First-principles data

1. rhombohedral AgAl [R-3m], Sn-on-Al substitution (next to 3 Ag and 9 Al), 1/16 substitution: r²SCAN (remark: doubtful) density of states within about 0.4 eV of the Fermi level 0.262 states/eV per atom
2. Ca2N [R-3m], O substituting for N, 1 in 16: r²SCAN density of states within about 0.4 eV of the Fermi level 0.277 states/eV per atom
3. monoclinic SrPd2Zn [C2/m]: r²SCAN density of states within about 0.4 eV of the Fermi level 0.326 states/eV per atom
4. cubic Mg2Sc6C [Fm-3m]: TM density of states within about 0.4 eV of the Fermi level 1.071 states/eV per atom
5. rhombohedral Zn6InGa8 [R-3], neutral missing Ga atom (next to 6 Ga, 1 In and 3 Zn), simulation box of 30 atoms: r²SCAN density of states within about 0.4 eV of the Fermi level 0.317 states/eV per atom
6. Ag6InSb [P4/mmm], neutral Sb vacancy, 32-atom cell: LDA density of states within about 0.4 eV of the Fermi level 0.279 states/eV per atom
7. trigonal IrNi2Sb6 [P-31m], Pt-on-Ni substitution, 1/6 substitution: LDA density of states within about 0.4 eV of the Fermi level 0.360 states/eV per atom
8. tetragonal Zr2AgAl2 [P4/mbm], neutral missing Zr atom, simulation box of 40 atoms: GGA-PBEsol density of states within about 0.4 eV of the Fermi level 0.562 states/eV per atom
9. cubic La4O [Pm-3m], F-on-O substitution, doped with 25% fluorine: HSE density of states within about 0.4 eV of the Fermi level 0.919 states/eV per atom
10. hexagonal CaYPd4Al2 [P-6m2]: AM05 density of states within about 0.4 eV of the Fermi level 0.511 states/eV per atom
11. tetragonal MnGaGe [P4/nmm], Cr-on-Mn substitution, 1/8 substitution: r²SCAN density of states within about 0.4 eV of the Fermi level 0.354 states/eV per atom, spin polarisation near the Fermi level 21.32 %, net spin moment of the cell 17.61 μB, largest spin moment on one atom 2.661 μB
12. rhombohedral Ti2AgAl3 [R-3m]: HSE density of states within about 0.4 eV of the Fermi level 0.378 states/eV per atom, spin polarisation near the Fermi level -43.17 %